At the PBEsol level, Au2SnSTe2 (space group P3m1) shows a ρ of 9.607 g/cc, an average nearest-neighbor distance of 2.784 angstrom, a lattice constant a of 4.049 angstrom, a c of 9.740 angstrom and an Au-site bond length averaged over the 6 nearest neighbours of 2.809 angstrom.
According to r²SCAN, Ni2RuCo3Sc6 (space group I4mm, #107) has a ρ of 5.874 g/cc, an average nearest-neighbor distance of 2.714 angstrom, a lattice constant a of 4.464 angstrom, a c of 18.86 angstrom, a Ru–neighbour distance averaged over the 14 closest atoms of 2.915 angstrom and a Co–neighbour distance averaged over the 14 closest atoms of 2.910 angstrom.
According to r²SCAN, MgV4C2Sb (space group P-6m2, #187) has a ρ of 5.713 g/cc, an average nearest-neighbor distance of 2.253 angstrom, a lattice constant a of 3.102 angstrom, a c of 13.04 angstrom and a Mg-site bond length averaged over the 12 nearest neighbours of 3.063 angstrom.
According to r²SCAN, MoTaHf2C4 (space group I4/mmm, #139) has a ρ of 12.28 g/cc, an average nearest-neighbor distance of 2.237 angstrom, a lattice constant a of 4.519 angstrom, a c of 9.030 angstrom and a Mo-site bond length averaged over the 6 nearest neighbours of 2.277 angstrom.
According to r²SCAN, Zn3BeSSe3 (space group P3m1, #156) has a ρ of 4.785 g/cc, an average nearest-neighbor distance of 2.329 angstrom, a lattice constant a of 3.861 angstrom, a c of 12.74 angstrom and a Be-site bond length averaged over the 4 nearest neighbours of 2.308 angstrom.
According to r²SCAN, Zn3Au4Hf (space group P4/mmm, #123) has a ρ of 14.46 g/cc and an average nearest-neighbor distance of 2.770 angstrom.
At the r2SCAN+D3(BJ) level, TiPtSe3Te (space group P3m1) shows a ρ of 7.323 g/cc, an average nearest-neighbor distance of 2.576 angstrom, a lattice constant a of 3.727 angstrom, a c of 11.45 angstrom and a Ti-site bond length averaged over the 6 nearest neighbours of 2.592 angstrom.
According to r²SCAN, Au3V4 (space group P6/mmm, #191) has a ρ of 11.99 g/cc, a lattice constant a of 5.191 angstrom and a c of 4.717 angstrom.
According to r²SCAN, GaScNa2S4 (space group I-4, #82) has a ρ of 2.415 g/cc, an average nearest-neighbor distance of 2.431 angstrom, a lattice constant a of 6.365 angstrom and a Sc-site bond length averaged over the 4 nearest neighbours of 2.442 angstrom.
According to r²SCAN, SrH2CaO2BrCl (space group Cm, #8) has a ρ of 3.111 g/cc, an average nearest-neighbor distance of 1.776 angstrom, a lattice constant a of 10.66 angstrom, a cell parameter along the b axis of 4.135 angstrom, a c of 7.005 angstrom and a β (conventional cell) of 106.7 °.
According to r²SCAN, Ga2AlLaO6 (space group R-3, #148) has a ρ of 5.366 g/cc, an average nearest-neighbor distance of 1.966 angstrom, a lattice constant a of 5.024 angstrom, a c of 17.05 angstrom and a Ga-site bond length averaged over the 3 nearest neighbours of 1.911 angstrom.
At the r²SCAN level, TlRbSe (space group R3m, #160) shows a ρ of 5.428 g/cc, an average nearest-neighbor distance of 3.115 angstrom, a lattice constant a of 4.581 angstrom, a c of 18.62 angstrom and a Se-site bond length averaged over the 6 nearest neighbours of 3.175 angstrom.